Computed values

1. C$_2$Hf$_3$N$_3$SiZr$_3$ (Cm): PET-OMAD-S (machine-learned potential) lowest optical phonon at the zone centre (negative if imaginary) 103.6 cm⁻¹